CF2 on the hydroxylated (001) facet of anatase-phase TiO2 carrying 4.7 terminal OH groups per nm², molecular adsorption, coverage 0.78 nm⁻² by r2SCAN+rVV10 (remark: the gap nearly closes, so it's sensitive to the cell and method; the real surface's reconstruction is left out; a bond of the surface opens) -> deformation energy of the substrate 5.09 eV, distortion energy of the adsorbate, E_dist,ads 0.16 eV, interaction term of the adsorption energy, with adsorbate and surface in their deformed geometries -6.80 eV, non-local van der Waals contribution to the adsorption energy -0.20 eV, ΔZPE_ads 0.15 eV, maximum adsorbate vibrational wavenumber (harmonic approximation) 1109 cm-1
NH3 adsorbed on the clean p(2×2) Si0.5Ge0.5(100) surface with buckled dimers, molecular adsorption, coverage 0.82 nm⁻² by r2SCAN+rVV10 (remark: one random arrangement of the alloy) -> deformation energy of the substrate 0.21 eV, distortion energy of the adsorbate, E_dist,ads 0.01 eV, interaction term of the adsorption energy, with adsorbate and surface in their deformed geometries -1.80 eV, non-local van der Waals contribution to the adsorption energy -0.12 eV, ΔZPE_ads 0.13 eV, maximum adsorbate vibrational wavenumber (harmonic approximation) 3507 cm-1
HF on dehydrated amorphous SiO2 with strained, exposed Si and 1.4 free OH/nm², molecular adsorption, coverage 0.69 nm⁻² by r2SCAN+rVV10 (remark: one small patch, and a learned potential made the glass; the surface is metastable, as it has a lower form) -> deformation energy of the substrate 0.10 eV, distortion energy of the adsorbate, E_dist,ads 0.04 eV, interaction term of the adsorption energy, with adsorbate and surface in their deformed geometries -0.90 eV, non-local van der Waals contribution to the adsorption energy -0.14 eV, ΔZPE_ads 0.08 eV, maximum adsorbate vibrational wavenumber (harmonic approximation) 3257 cm-1
AlEt3 adsorbed on TiN(111), with a full layer of O in the places of the next N, and H on one O in three, molecular adsorption, coverage 1.08 nm⁻² by r2SCAN+rVV10 (remark: an idealized termination) -> deformation energy of the substrate 0.29 eV, distortion energy of the adsorbate, E_dist,ads 0.86 eV, interaction term of the adsorption energy, with adsorbate and surface in their deformed geometries -2.93 eV, non-local van der Waals contribution to the adsorption energy -0.65 eV
PhSH adsorbed on bare Ru(0001), molecular adsorption, coverage 0.99 nm⁻² by r2SCAN+rVV10 (remark: at best metastable, as a reacted form is lower in r2SCAN+rVV10) -> deformation energy of the substrate 0.22 eV, distortion energy of the adsorbate, E_dist,ads 1.05 eV, interaction term of the adsorption energy, with adsorbate and surface in their deformed geometries -4.91 eV, non-local van der Waals contribution to the adsorption energy -0.95 eV
RuO4 adsorbed at the bare (110) facet of InP, molecular adsorption, coverage 0.68 nm⁻² by r2SCAN+rVV10 (remark: partly dissociated, with a bond stretched by over 18%; at best metastable, as a reacted form is lower in r2SCAN+rVV10) -> deformation energy of the substrate 0.74 eV, distortion energy of the adsorbate, E_dist,ads 8.33 eV, interaction term of the adsorption energy, with adsorbate and surface in their deformed geometries -11.78 eV, non-local van der Waals contribution to the adsorption energy -0.34 eV, ΔZPE_ads 0.01 eV, maximum adsorbate vibrational wavenumber (harmonic approximation) 896 cm-1
P(OMe)3 adsorbed on hydroxylated α-Al2O3(0001), with 15.3 bridging OH per nm², molecular adsorption, coverage 0.73 nm⁻² by r2SCAN+rVV10 -> deformation energy of the substrate 0.06 eV, distortion energy of the adsorbate, E_dist,ads 0.06 eV, interaction term of the adsorption energy, with adsorbate and surface in their deformed geometries -0.94 eV, non-local van der Waals contribution to the adsorption energy -0.39 eV
TiI4 on clean W(110), molecular adsorption, coverage 0.88 nm⁻² by r2SCAN+rVV10 (remark: partly dissociated, with a bond stretched by over 18%; at best metastable, as a reacted form is lower in r2SCAN+rVV10) -> deformation energy of the substrate 0.26 eV, distortion energy of the adsorbate, E_dist,ads 3.62 eV, interaction term of the adsorption energy, with adsorbate and surface in their deformed geometries -9.92 eV, non-local van der Waals contribution to the adsorption energy -1.24 eV, ΔZPE_ads 0.01 eV, maximum adsorbate vibrational wavenumber (harmonic approximation) 283 cm-1
HfCl4 on the bare CoSi2(111) surface, terminated by a complete Si-Co-Si trilayer, molecular adsorption, coverage 0.91 nm⁻² by r2SCAN+rVV10 (remark: at best metastable, as a reacted form is lower in r2SCAN+rVV10) -> deformation energy of the substrate 0.21 eV, distortion energy of the adsorbate, E_dist,ads 2.15 eV, interaction term of the adsorption energy, with adsorbate and surface in their deformed geometries -3.53 eV, non-local van der Waals contribution to the adsorption energy -0.60 eV, ΔZPE_ads 0.01 eV, maximum adsorbate vibrational wavenumber (harmonic approximation) 369 cm-1
atomic H adsorbate on non-crystalline Ta2O5 with 4.7 OH per nm², at an adsorbate coverage of 0.79 per square nanometre by r2SCAN+rVV10 (remark: one small patch, and a learned potential made the glass; the surface is metastable, as it has a lower form) -> deformation energy of the substrate 0.73 eV, interaction term of the adsorption energy, with adsorbate and surface in their deformed geometries -2.37 eV, non-local van der Waals contribution to the adsorption energy -0.05 eV, ΔZPE_ads 0.30 eV, maximum adsorbate vibrational wavenumber (harmonic approximation) 3620 cm-1
MoOCl4 adsorbed on 4H-SiC(0001), with one OH on each top Si atom, coverage 1.02 per nm², intact by r2SCAN+rVV10 (remark: the gap nearly closes, so it's sensitive to the cell and method; an idealized termination) -> deformation energy of the substrate 0.02 eV, distortion energy of the adsorbate, E_dist,ads 0.00 eV, interaction term of the adsorption energy, with adsorbate and surface in their deformed geometries -0.60 eV, non-local van der Waals contribution to the adsorption energy -0.38 eV, ΔZPE_ads 0.01 eV, maximum adsorbate vibrational wavenumber (harmonic approximation) 1058 cm-1
SiF4 on Ge(100)-(2×1) with each dimer atom capped by a single H, molecular adsorption, coverage 0.78 nm⁻² by r2SCAN+rVV10 -> deformation energy of the substrate 0.00 eV, distortion energy of the adsorbate, E_dist,ads 0.00 eV, interaction term of the adsorption energy, with adsorbate and surface in their deformed geometries -0.26 eV, non-local van der Waals contribution to the adsorption energy -0.18 eV, ΔZPE_ads 0.01 eV, maximum adsorbate vibrational wavenumber (harmonic approximation) 1021 cm-1
AsH3 adsorbed on bare monoclinic HfO2(-111), coverage 0.76 per nm², intact by r2SCAN+rVV10 -> deformation energy of the substrate 0.07 eV, distortion energy of the adsorbate, E_dist,ads 0.04 eV, interaction term of the adsorption energy, with adsorbate and surface in their deformed geometries -0.75 eV, non-local van der Waals contribution to the adsorption energy -0.20 eV, ΔZPE_ads 0.06 eV, maximum adsorbate vibrational wavenumber (harmonic approximation) 2267 cm-1
tBuOH adsorbed on bare Ir(111), coverage 0.98 per nm², intact by r2SCAN+rVV10 -> deformation energy of the substrate 0.04 eV, distortion energy of the adsorbate, E_dist,ads 0.07 eV, interaction term of the adsorption energy, with adsorbate and surface in their deformed geometries -1.11 eV, non-local van der Waals contribution to the adsorption energy -0.48 eV
MeSH adsorbed on amorphous Si2N2O with 1.7 NH2, 3.4 OH and 3.4 NH per nm², molecular adsorption, coverage 0.85 nm⁻² by r2SCAN+rVV10 (remark: one small patch, and a learned potential made the glass; the surface is metastable, as it has a lower form) -> deformation energy of the substrate 0.04 eV, distortion energy of the adsorbate, E_dist,ads 0.01 eV, interaction term of the adsorption energy, with adsorbate and surface in their deformed geometries -0.60 eV, non-local van der Waals contribution to the adsorption energy -0.21 eV, ΔZPE_ads 0.03 eV, maximum adsorbate vibrational wavenumber (harmonic approximation) 3146 cm-1
SiH2I2 on free-standing monolayer MoS2 with 1/16 of the top-layer S atoms removed, molecular adsorption, coverage 0.72 nm⁻² by r2SCAN+rVV10 -> deformation energy of the substrate 0.00 eV, distortion energy of the adsorbate, E_dist,ads 0.00 eV, interaction term of the adsorption energy, with adsorbate and surface in their deformed geometries -0.51 eV, non-local van der Waals contribution to the adsorption energy -0.37 eV, ΔZPE_ads 0.01 eV, maximum adsorbate vibrational wavenumber (harmonic approximation) 2257 cm-1
atomic H adsorbed on β-Si3N4(0001) with 6.0 Cl and 6.0 NH per nm², coverage 0.67 per nm² by r2SCAN+rVV10 -> deformation energy of the substrate 0.01 eV, interaction term of the adsorption energy, with adsorbate and surface in their deformed geometries -0.09 eV, non-local van der Waals contribution to the adsorption energy -0.05 eV, ΔZPE_ads 0.05 eV, maximum adsorbate vibrational wavenumber (harmonic approximation) 341 cm-1
hexafluorobutadiene adsorbed on a free sheet of graphene, molecular adsorption, coverage 0.77 nm⁻² by r2SCAN+rVV10 -> deformation energy of the substrate 0.00 eV, distortion energy of the adsorbate, E_dist,ads 0.06 eV, interaction term of the adsorption energy, with adsorbate and surface in their deformed geometries -0.55 eV, non-local van der Waals contribution to the adsorption energy -0.35 eV
BCl3 adsorbed at the bare (110) facet of RuAl, molecular adsorption, coverage 1.00 nm⁻² by r2SCAN+rVV10 (remark: at best metastable, as a reacted form is lower in r2SCAN+rVV10) -> deformation energy of the substrate 0.06 eV, distortion energy of the adsorbate, E_dist,ads 0.01 eV, interaction term of the adsorption energy, with adsorbate and surface in their deformed geometries -0.92 eV, non-local van der Waals contribution to the adsorption energy -0.34 eV, ΔZPE_ads 0.02 eV, maximum adsorbate vibrational wavenumber (harmonic approximation) 968 cm-1
GaCl3 adsorbed on hydroxylated wurtzite ZnO(0001), with 5.6 bridging OH per nm², coverage 0.92 per nm², intact by r2SCAN+rVV10 (remark: partly dissociated, with a bond stretched by over 18%; the slab has an unscreened polarization field; at best metastable, as a reacted form is lower in r2SCAN+rVV10; a bond of the surface opens) -> deformation energy of the substrate 2.07 eV, distortion energy of the adsorbate, E_dist,ads 2.24 eV, interaction term of the adsorption energy, with adsorbate and surface in their deformed geometries -7.52 eV, non-local van der Waals contribution to the adsorption energy -0.39 eV, ΔZPE_ads 0.03 eV, maximum adsorbate vibrational wavenumber (harmonic approximation) 574 cm-1
SiH2 on Si(100)-(2×1) with each dimer atom capped by a single Cl, molecular adsorption, coverage 0.85 nm⁻² by r2SCAN+rVV10 (remark: at best metastable, as a reacted form is lower in r2SCAN+rVV10) -> deformation energy of the substrate 0.30 eV, distortion energy of the adsorbate, E_dist,ads 0.08 eV, interaction term of the adsorption energy, with adsorbate and surface in their deformed geometries -1.38 eV, non-local van der Waals contribution to the adsorption energy -0.24 eV, ΔZPE_ads 0.13 eV, maximum adsorbate vibrational wavenumber (harmonic approximation) 2150 cm-1
aniline adsorbed on a free monolayer of h-BN, molecular adsorption, coverage 0.74 nm⁻² by r2SCAN+rVV10 -> deformation energy of the substrate 0.01 eV, distortion energy of the adsorbate, E_dist,ads 0.00 eV, interaction term of the adsorption energy, with adsorbate and surface in their deformed geometries -0.58 eV, non-local van der Waals contribution to the adsorption energy -0.34 eV
Ti(NMe2)4 adsorbed on amorphous InGaZnO4 with 6.9 OH per nm², molecular adsorption, coverage 0.86 nm⁻² by r2SCAN+rVV10 (remark: one small patch, and a learned potential made the glass; the surface is metastable, as it has a lower form) -> deformation energy of the substrate 1.30 eV, distortion energy of the adsorbate, E_dist,ads 1.42 eV, interaction term of the adsorption energy, with adsorbate and surface in their deformed geometries -4.99 eV, non-local van der Waals contribution to the adsorption energy -0.95 eV
BCl3 adsorbed on bare Ni(111), coverage 1.20 per nm², intact by r2SCAN+rVV10 (remark: at best metastable, as a reacted form is lower in r2SCAN+rVV10) -> deformation energy of the substrate 0.17 eV, distortion energy of the adsorbate, E_dist,ads 2.04 eV, interaction term of the adsorption energy, with adsorbate and surface in their deformed geometries -3.70 eV, non-local van der Waals contribution to the adsorption energy -0.52 eV, ΔZPE_ads -0.02 eV, maximum adsorbate vibrational wavenumber (harmonic approximation) 576 cm-1
Ga(iPr)3 adsorbed on bare Cu(111), molecular adsorption, coverage 0.67 nm⁻² by r2SCAN+rVV10 (remark: at best metastable, as a reacted form is lower in r2SCAN+rVV10) -> deformation energy of the substrate 0.04 eV, distortion energy of the adsorbate, E_dist,ads 0.79 eV, interaction term of the adsorption energy, with adsorbate and surface in their deformed geometries -2.17 eV, non-local van der Waals contribution to the adsorption energy -0.91 eV
OH adsorbed on hydroxylated rutile SnO2(110), with 4.7 terminal OH and 4.7 bridging OH per nm², molecular adsorption, coverage 0.78 nm⁻² by r2SCAN+rVV10 (remark: at best metastable, as a reacted form is lower in r2SCAN+rVV10) -> deformation energy of the substrate 0.55 eV, distortion energy of the adsorbate, E_dist,ads 0.00 eV, interaction term of the adsorption energy, with adsorbate and surface in their deformed geometries -1.08 eV, non-local van der Waals contribution to the adsorption energy -0.08 eV, ΔZPE_ads 0.12 eV, maximum adsorbate vibrational wavenumber (harmonic approximation) 3778 cm-1
AlMe2Cl adsorbed on bare bixbyite Y2O3(111), molecular adsorption, coverage 0.52 nm⁻² by r2SCAN+rVV10 (remark: partly dissociated, with a bond stretched by over 18%) -> deformation energy of the substrate 0.77 eV, distortion energy of the adsorbate, E_dist,ads 1.49 eV, interaction term of the adsorption energy, with adsorbate and surface in their deformed geometries -5.86 eV, non-local van der Waals contribution to the adsorption energy -0.36 eV
SiF4 adsorbed on bare monoclinic ZrO2(-111), coverage 0.75 per nm², intact by r2SCAN+rVV10 (remark: at best metastable, as a reacted form is lower in r2SCAN+rVV10) -> deformation energy of the substrate 1.30 eV, distortion energy of the adsorbate, E_dist,ads 3.80 eV, interaction term of the adsorption energy, with adsorbate and surface in their deformed geometries -7.10 eV, non-local van der Waals contribution to the adsorption energy -0.34 eV, ΔZPE_ads 0.03 eV, maximum adsorbate vibrational wavenumber (harmonic approximation) 995 cm-1
dicobalt hexacarbonyl tert-butylacetylene adsorbed on bare AlN(10-10), coverage 0.59 per nm², intact by r2SCAN+rVV10 (remark: at best metastable, as a reacted form is lower in r2SCAN+rVV10) -> deformation energy of the substrate 2.80 eV, distortion energy of the adsorbate, E_dist,ads 3.53 eV, interaction term of the adsorption energy, with adsorbate and surface in their deformed geometries -11.85 eV, non-local van der Waals contribution to the adsorption energy -1.01 eV
TiCl4 on O-precovered Pt(111) (quarter monolayer, fcc hollows, 2×2 periodicity), molecular adsorption, coverage 0.94 nm⁻² by r2SCAN+rVV10 (remark: the program warned about an electronic state; a bond of the surface opens) -> deformation energy of the substrate 2.47 eV, distortion energy of the adsorbate, E_dist,ads 2.65 eV, interaction term of the adsorption energy, with adsorbate and surface in their deformed geometries -7.31 eV, non-local van der Waals contribution to the adsorption energy -0.75 eV, ΔZPE_ads 0.03 eV, maximum adsorbate vibrational wavenumber (harmonic approximation) 795 cm-1